Calculated properties

When 2H-GaS is calculated with r2SCAN+rVV10, the mean CLTE (100 K) is 5.1 ppm/K, the mean CLTE (200 K) is 8.2 ppm/K, the mean CLTE (300 K) is 9.3 ppm/K, the mean CLTE (400 K) is 9.7 ppm/K, the mean CLTE (500 K) is 10.0 ppm/K and the mean CLTE (700 K) is 10.2 ppm/K.
When cubic CdS (F-43m, #216) is calculated with r2SCAN, the mean CLTE (1000 K) is 4.9 ppm/K and the mean CLTE (1300 K) is 4.9 ppm/K.
We ran r2SCAN on β-MoSi2 and found that its mean CLTE (100 K) is 2.7 ppm/K, its mean CLTE (200 K) is 5.9 ppm/K, its mean CLTE (300 K) is 7.2 ppm/K, its mean CLTE (400 K) is 7.7 ppm/K, its mean CLTE (500 K) is 8.0 ppm/K and its mean CLTE (700 K) is 8.2 ppm/K. In the lab, MoSi2 (I4/mmm) shows a linear thermal expansion coefficient of 8.5 10⁻⁶/K (mean coefficient).
When Fe3Al2Si4 (Cmcm, #63) is calculated with r2SCAN, the mean CLTE (1000 K) is 10.1 ppm/K and the mean CLTE (1300 K) is 10.3 ppm/K.
We ran r2SCAN on cubic Sc2O3 (Ia-3, #206) and found that its mean CLTE (100 K) is 1.7 ppm/K, its mean CLTE (200 K) is 5.2 ppm/K, its mean CLTE (300 K) is 7.0 ppm/K, its mean CLTE (400 K) is 7.9 ppm/K, its mean CLTE (500 K) is 8.4 ppm/K and its mean CLTE (700 K) is 8.8 ppm/K. As measured, it has a linear thermal expansion coefficient of 6.6 10⁻⁶/K (293 K).
We ran r2SCAN on NiPt3Si4 (P21/m, #11) and found that its mean CLTE (1000 K) is 10.5 ppm/K.
When Sc3VO6 (R-3) is calculated with r2SCAN+U, the mean CLTE (1000 K) is 9.0 ppm/K and the mean CLTE (1300 K) is 9.1 ppm/K.
We ran r2SCAN+rVV10 on ordered ZnTe0.25Se0.75 (R3m, #160) and found that its mean CLTE (100 K) is 3.9 ppm/K, its mean CLTE (200 K) is 6.8 ppm/K, its mean CLTE (300 K) is 7.6 ppm/K, its mean CLTE (400 K) is 7.9 ppm/K, its mean CLTE (500 K) is 8.0 ppm/K and its mean CLTE (700 K) is 8.1 ppm/K.
We ran r2SCAN+rVV10 on 3R-NbS2 (R3m, #160) and found that its mean CLTE (1000 K) is 8.6 ppm/K and its mean CLTE (1300 K) is 8.4 ppm/K.
When Ba3W2O9 (R-3c, #167) is calculated with r2SCAN, the mean CLTE (100 K) is 14.3 ppm/K, the mean CLTE (200 K) is 17.5 ppm/K, the mean CLTE (300 K) is 18.7 ppm/K, the mean CLTE (400 K) is 19.2 ppm/K and the mean CLTE (500 K) is 19.5 ppm/K.
When Gd3ScO6 (R-3, #148) is calculated with r2SCAN, the mean CLTE (1000 K) is 8.3 ppm/K and the mean CLTE (1300 K) is 8.3 ppm/K.
When TiTa3C4 (Pm-3m, #221) is calculated with r2SCAN, the mean CLTE (100 K) is 2.9 ppm/K, the mean CLTE (200 K) is 4.7 ppm/K, the mean CLTE (300 K) is 5.8 ppm/K, the mean CLTE (400 K) is 6.4 ppm/K, the mean CLTE (500 K) is 6.7 ppm/K and the mean CLTE (700 K) is 7.1 ppm/K.
When wurtzite-derived ZnSiN2 is calculated with r2SCAN, the mean CLTE (1000 K) is 6.5 ppm/K and the mean CLTE (1300 K) is 6.6 ppm/K.
We ran r2SCAN on IrF3 (R-3c, #167) and found that its mean CLTE (100 K) is 4.4 ppm/K, its mean CLTE (200 K) is 8.7 ppm/K, its mean CLTE (300 K) is 10.8 ppm/K, its mean CLTE (400 K) is 11.9 ppm/K, its mean CLTE (500 K) is 12.4 ppm/K and its mean CLTE (700 K) is 13.0 ppm/K.
When Cu2InGaSe4 (I-4, #82) is calculated with r2SCAN, the mean CLTE (100 K) is 5.4 ppm/K, the mean CLTE (200 K) is 8.6 ppm/K, the mean CLTE (300 K) is 9.4 ppm/K, the mean CLTE (400 K) is 9.7 ppm/K, the mean CLTE (500 K) is 9.8 ppm/K and the mean CLTE (700 K) is 10.0 ppm/K.
We ran r2SCAN on stannite Cu2ZnGeSe4 and found that its mean CLTE (1000 K) is 10.9 ppm/K and its mean CLTE (1300 K) is 11.0 ppm/K.
When ordered Sn0.75Ge0.25 (P-4m2, #115) is calculated with r2SCAN, the mean CLTE (1000 K) is 7.3 ppm/K and the mean CLTE (1300 K) is 7.4 ppm/K.
We ran r2SCAN on Bi12TiO20 (I23) and found that its mean CLTE (1000 K) is 18.3 ppm/K.
We ran r2SCAN on orthorhombic CaNbO3 and found that its mean CLTE (100 K) is 3.6 ppm/K, its mean CLTE (200 K) is 6.8 ppm/K, its mean CLTE (300 K) is 8.3 ppm/K, its mean CLTE (400 K) is 9.0 ppm/K, its mean CLTE (500 K) is 9.4 ppm/K and its mean CLTE (700 K) is 9.8 ppm/K.
We ran r2SCAN on clinoenstatite (MgSiO3) (P21/c, #14) and found that its mean CLTE (1000 K) is 10.9 ppm/K and its mean CLTE (1300 K) is 11.1 ppm/K.
When SrV2O6 (Pnma, #62) is calculated with r2SCAN, the mean CLTE (1000 K) is 12.8 ppm/K.
We ran r2SCAN on CaGe(PO4)2 (C2/c, #15) and found that its mean CLTE (100 K) is 5.0 ppm/K, its mean CLTE (200 K) is 8.4 ppm/K, its mean CLTE (300 K) is 10.0 ppm/K, its mean CLTE (400 K) is 10.8 ppm/K, its mean CLTE (500 K) is 11.3 ppm/K and its mean CLTE (700 K) is 11.8 ppm/K.
When ordered Mg0.75Zn0.25O (Cm, #8) is calculated with r2SCAN, the mean CLTE (1000 K) is 7.4 ppm/K and the mean CLTE (1300 K) is 7.5 ppm/K.
When CaZnSn (P63mc) is calculated with r2SCAN, the mean CLTE (100 K) is 14.9 ppm/K, the mean CLTE (200 K) is 18.5 ppm/K, the mean CLTE (300 K) is 19.3 ppm/K, the mean CLTE (400 K) is 19.6 ppm/K and the mean CLTE (500 K) is 19.8 ppm/K.
We ran r2SCAN on Li8TaNb7O24 (R3) and found that its mean CLTE (200 K) is 9.4 ppm/K, its mean CLTE (300 K) is 11.9 ppm/K, its mean CLTE (400 K) is 13.1 ppm/K, its mean CLTE (500 K) is 13.7 ppm/K, its mean CLTE (700 K) is 14.3 ppm/K and its mean CLTE (1000 K) is 14.6 ppm/K.
We ran r2SCAN on Co3N (P6322, #182) and found that its mean CLTE (1000 K) is 10.6 ppm/K and its mean CLTE (1300 K) is 10.5 ppm/K.
We ran r2SCAN on C40 TaSi2 and found that its mean CLTE (1000 K) is 8.2 ppm/K and its mean CLTE (1300 K) is 8.2 ppm/K.
When B2 NiGa is calculated with r2SCAN, the mean CLTE (1000 K) is 18.4 ppm/K.
We ran r2SCAN on Ti2Si (I4/mcm) and found that its mean CLTE (1000 K) is 9.0 ppm/K and its mean CLTE (1300 K) is 9.1 ppm/K.
We ran r2SCAN on orthorhombic MgSiN2 and found that its mean CLTE (1000 K) is 6.6 ppm/K and its mean CLTE (1300 K) is 6.7 ppm/K.
We ran r2SCAN on fergusonite GdNbO4 and found that its mean CLTE (100 K) is 6.2 ppm/K, its mean CLTE (200 K) is 9.6 ppm/K, its mean CLTE (300 K) is 10.9 ppm/K, its mean CLTE (400 K) is 11.6 ppm/K and its mean CLTE (500 K) is 11.9 ppm/K.
We ran r2SCAN on RuIr3O8 (Immm, #71) and found that its mean CLTE (1000 K) is 5.7 ppm/K and its mean CLTE (1300 K) is 5.9 ppm/K.